Simulation summary

| compound | system | theory | remark | result |
|---|---|---|---|---|
| the reaction Al(C2H5)3F* → Al(C2H5)2F* + C2H5* on Al-terminated D023-ZrAl3(110) | - | harmonic transition-state theory on optB88-vdW//rev-vdW-DF2 | the same calculation in rev-vdW-DF2 missed its lab check on barriers | log10 of the forward rate constant in s⁻¹ (200 °C) 7.4; log10 of the forward rate constant in s⁻¹ (300 °C) 8.5; log10 of the forward rate constant in s⁻¹ (400 °C) 9.2; log10 of the backward rate constant in s⁻¹ (300 °C, per site at unit coverages) 6.2 |
| SiHCl3* → SiHCl2* + Cl* over Si-terminated CoSi2(111) in the presence of 1.8 PF3 per nm² | 1.12 nm² surface supercell | harmonic transition-state theory on r²SCAN+rVV10//rev-vdW-DF2 | the same calculation in rev-vdW-DF2 missed its lab check on clean surfaces' barriers | log10 of the forward rate constant in s⁻¹ (200 °C) -0.8; log10 of the forward rate constant in s⁻¹ (300 °C) 1.5; log10 of the forward rate constant in s⁻¹ (400 °C) 3.1; log10 of the backward rate constant in s⁻¹ (300 °C, per site at unit coverages) -4.5; log10 of the reaction probability per collision from the gas (300 °C, if the layer doesn't block it) -10.5 |
| the reaction CH3CH2C* → CH3CHC* + H* on Rh(100) | - | harmonic transition-state theory on rev-vdW-DF2 | this method missed its lab check on barriers | log10 of the forward rate constant in s⁻¹ (200 °C) 7.7; log10 of the forward rate constant in s⁻¹ (300 °C) 8.6; log10 of the forward rate constant in s⁻¹ (400 °C) 9.3; log10 of the backward rate constant in s⁻¹ (300 °C, per site at unit coverages) 7.8 |
| reaction Si2H6* → 2 SiH3* on Si-terminated tetragonal MoSi2(112) precovered with 1.8 C6H6 per nm² | 1.65 nm² surface supercell | harmonic transition-state theory on RPBE//rev-vdW-DF2 | the reactant is unbound in this method, so this means little | log10 of the forward rate constant in s⁻¹ (200 °C) -1.4; log10 of the forward rate constant in s⁻¹ (300 °C) 0.9; log10 of the forward rate constant in s⁻¹ (400 °C) 2.4 |
| the reaction Ni(C2H4)Cl* → NiCl* + C2H4* on Al-terminated NiAl(100) | - | harmonic transition-state theory on RPBE//rev-vdW-DF2 | - | log10 of the forward rate constant in s⁻¹ (200 °C) 7.3; log10 of the forward rate constant in s⁻¹ (300 °C) 8.4; log10 of the forward rate constant in s⁻¹ (400 °C) 9.1; log10 of the backward rate constant in s⁻¹ (300 °C, per site at unit coverages) 4.8 |
| the reaction SiF2CH3* → CH3* + SiF2* on Pt(111) | - | harmonic transition-state theory on optB88-vdW//rev-vdW-DF2 | the same calculation in rev-vdW-DF2 missed its lab check on barriers | log10 of the forward rate constant in s⁻¹ (200 °C) 6.1; log10 of the forward rate constant in s⁻¹ (300 °C) 7.2; log10 of the forward rate constant in s⁻¹ (400 °C) 8.0; log10 of the backward rate constant in s⁻¹ (300 °C, per site at unit coverages) 4.0 |
| conversion of Al(N(CH3)2)(acac)* to Al(acac)* plus N(CH3)2* on a RuAl(110) slab with a mixed Al/Ru top layer | acac: acetylacetonate | harmonic transition-state theory on r²SCAN+rVV10//rev-vdW-DF2 | the same calculation in rev-vdW-DF2 missed its lab check on barriers; the slab's lower magnetic state isn't used | log10 of the forward rate constant in s⁻¹ (200 °C) 4.4; log10 of the forward rate constant in s⁻¹ (300 °C) 5.8; log10 of the forward rate constant in s⁻¹ (400 °C) 6.7; log10 of the backward rate constant in s⁻¹ (300 °C, per site at unit coverages) 10.6 |
| H elimination from adsorbed SiH2I2 to adsorbed SiHI2 on Si-terminated RhSi(011) (MnP-type, lattice axes b < a < c) carrying 8.8 Cl/nm² | 1.58 nm² surface supercell | harmonic transition-state theory on optB88-vdW//rev-vdW-DF2 | the same calculation in rev-vdW-DF2 missed its lab check on clean surfaces' barriers; no saddle, and the path may rise further | log10 of the forward rate constant in s⁻¹ (200 °C) 8.0; log10 of the forward rate constant in s⁻¹ (300 °C) 8.9; log10 of the forward rate constant in s⁻¹ (400 °C) 9.5; log10 of the backward rate constant in s⁻¹ (300 °C, per site at unit coverages) 1.1 |
| the reaction BH* → B* + H* on Ir(100) | - | harmonic transition-state theory on rev-vdW-DF2 | this method missed its lab check on barriers; the saddle is mainly another motion than the bond's breaking | log10 of the forward rate constant in s⁻¹ (200 °C) 11.0; log10 of the forward rate constant in s⁻¹ (300 °C) 11.4; log10 of the forward rate constant in s⁻¹ (400 °C) 11.6; log10 of the backward rate constant in s⁻¹ (300 °C, per site at unit coverages) 7.4 |
| SiCl2F(ads) → SiClF(ads) + Cl(ads) on Si-terminated Mo5Si3(110) | - | harmonic transition-state theory on r²SCAN+rVV10//rev-vdW-DF2 | the same calculation in rev-vdW-DF2 missed its lab check on barriers | log10 of the forward rate constant in s⁻¹ (200 °C) 9.5; log10 of the forward rate constant in s⁻¹ (300 °C) 10.1; log10 of the forward rate constant in s⁻¹ (400 °C) 10.5; log10 of the backward rate constant in s⁻¹ (300 °C, per site at unit coverages) 3.4 |
| H-transfer step from adsorbed CH3CH2O to the Ni(111) surface, CH3CH2O* → CH3CHO* + H* | - | harmonic transition-state theory on optB88-vdW//rev-vdW-DF2 | the same calculation in rev-vdW-DF2 missed its lab check on barriers | log10 of the forward rate constant in s⁻¹ (200 °C) 4.7; log10 of the forward rate constant in s⁻¹ (300 °C) 6.2; log10 of the forward rate constant in s⁻¹ (400 °C) 7.2; log10 of the backward rate constant in s⁻¹ (300 °C, per site at unit coverages) 7.7 |
| reaction HfHCp(NH)* → HfH(NH)* + (Cp)* on Hf/N-terminated HfN(100) | - | harmonic transition-state theory on RPBE//rev-vdW-DF2 | the saddle has no imaginary mode on a rigid slab; a much lower path may exist; DFT didn't follow the whole path | log10 of the forward rate constant in s⁻¹ (200 °C) -7.1; log10 of the forward rate constant in s⁻¹ (300 °C) -3.6; log10 of the forward rate constant in s⁻¹ (400 °C) -1.1; log10 of the backward rate constant in s⁻¹ (300 °C, per site at unit coverages) 6.3 |